First-principles data

hexagonal Cu4NiCa (No. 187) was studied in HSE, where its density of states N(E) averaged over approximately E_F ± 0.4 eV equals 0.276 states/eV per atom, its Voigt–Reuss–Hill shear modulus equals 43.20 GPa, its Young's modulus E in the Hill approximation equals 112.2 GPa, its elastic tensor component C11 equals 138.2 GPa, its elastic tensor component C12 equals 63.09 GPa and its elastic tensor component C13 equals 64.86 GPa. Within GGA-PBEsol, a neutral O vacancy (2-fold site) in NiBi2PtO6 (R3) (30-atom cell) is found to have a net spin magnetisation per cell of 6 μ_B and a largest on-site spin moment of 1.428 μ_B. Within HSE, neutral In on the As site (site 4 of 7) in triclinic Ga2In5As7 (No. 1) (28-atom supercell, elemental reference states) (remark: doubtful: it includes the strain energy of another functional's geometry) is found to have an energy of formation of 2.7 eV. A (11-20)-oriented film of TiTaSi2 (slab thickness ca. 7 Å, Miller indices {110} in the underlying cubic lattice, Al substitution at the outermost Si positions) was studied in GGA-PBEsol, where its density of states N(E) averaged over approximately E_F ± 0.2 eV equals 0.916 states/eV per atom. Neutral Al on the Ga site (site 4 of 4) in monoclinic Al2Ga2N3As (No. 8) (32-atom supercell) was studied in r²SCAN, where its maximum host-atom displacement equals 0.070 Å. Within SevenNet-0 (machine-learned potential), SrPt3Ga2 (P6/mmm) is found to have an elastic tensor component C44 of 35.11 GPa, a Poisson's ratio (Voigt–Reuss–Hill average) of 0.386, a polycrystalline P-wave velocity of 3.843 km/s, a S-wave velocity of the polycrystalline material of 1.657 km/s and a Debye temperature from elastic constants of 209.1 K. Neutral Ni on the Ag site in rhombohedral Ni2AgIO6 (No. 146) (40-atom supercell) was studied in B1WC (remark: doubtful), where its computed width of the largest electronic gap close to E_F equals 0.298 eV, its computed energy of the lowest unoccupied state relative to the highest occupied state equals 0.000 eV, its net spin magnetisation per cell equals 9 μ_B and its largest on-site spin moment equals 1.659 μ_B. Within PET-OMat-S (machine-learned potential), Ti4VGa3 (I4/mcm) is found to have a lowest ω_opt(Γ) (< 0 if imaginary) of 91.28 1/cm. Hg substituting for Cu in tetragonal Cu2AgCl4 (No. 111) (1 in every 8 substituted) was studied in PET-OMat-S (machine-learned potential), where its substitution energy E_sub equals 0.0 eV. Bi substituting for Ca in tetragonal PdCaF4 (No. 140) (1 in every 4 substituted) was studied in WC, where its computed width of the largest electronic gap close to E_F equals 1.462 eV and its computed energy of the lowest unoccupied state relative to the highest occupied state equals 0.000 eV. Within HSE03, Cl substituting for S (3-fold site) in rhombohedral Ti4MgS8 (No. 166) (1 in every 32 substituted) is found to have a density of states N(E) averaged over approximately E_F ± 0.4 eV of 0.366 states/eV per atom. Within GGA-PBEsol, Fe substituting for Co (next to 6 Al, 2 Co and 4 Ta) in tetragonal Al3Co3Ta2 (No. 115) (1 in every 12 substituted) (remark: doubtful) is found to have a density of states N(E) averaged over approximately E_F ± 0.4 eV of 0.983 states/eV per atom, a near-E_F spin polarization of -5.27 %, a net spin magnetisation per cell of 5.822 μ_B and a largest on-site spin moment of 2.003 μ_B. A neutral Pt monovacancy in rhombohedral NiPtCoSi3 (No. 160) (24-atom supercell, elemental reference states) was studied in MACE-MPA-0 (machine-learned potential), where its energy of formation equals 1.8 eV. A neutral Al monovacancy (next to 1 As and 3 Sb) in trigonal ordered In0.5Al0.5As0.25Sb0.75 (No. 156) (32-atom supercell) was studied in HSE (remark: doubtful), where its net spin magnetisation per cell equals 0.500 μ_B and its largest on-site spin moment equals 0.067 μ_B. Within GGA-PBEsol, a (11-20) slab of rhombohedral InHfSe2 (No. 160) (d_slab = 5.4 Å) is found to have a computed energy gap of 0.0 eV. A (11-20) slab of trigonal Sn6CuAu3Ni2 (No. 162) (d_slab = 10.7 Å) was studied in HSE12 (remark: doubtful: it includes the strain energy of another functional's geometry), where its surface energy σ equals 0.9 J/m^2.